Compound & Space group & System & Functional & Result \\
\hline
As2S2Te & I4/mmm & - & WC & DOS within ~0.2 eV of EF 0.322 states/eV per atom \\
ordered AlAs0.8Sb0.2 & I-4 & - & PET-MAD-S 1.6 (machine-learned potential) & lowest ω_opt(Γ) (< 0 if imaginary) 101.7 cm⁻¹ \\
Na2CdSiSe4 & I-42m & - & GGA-PBEsol & calculated band gap Eg 1.0 eV \\
Y2IrPd3 & R-3m & at 8 GPa & PET-MAD-S 1.6 (machine-learned potential) & volume per atom 17 Å³/atom \\